Computed values

crystal, method, remark, result
gas-phase dissociation NbEtCl4⁺ → NbEtCl3⁺ + Cl, ωB97M-V//ωB97X-D3(BJ), not checked against measurements, ΔE of dissociation at 0 K 1.68 eV
the reaction 0.04255 W(s) + WO2Cl2(g) → 0.03191 W17O47(s) + 1/2 WOCl4(g), rev-vdW-DF2, "this method missed its lab check, putting depositions too far uphill", "electronic contribution to the reaction energy -0.89 eV; ΔG_rxn (200 °C, each gas at 1 bar) -0.32 eV; ΔG_rxn (300 °C, each gas at 1 bar) -0.20 eV; ΔG_rxn (400 °C, each gas at 1 bar) -0.09 eV"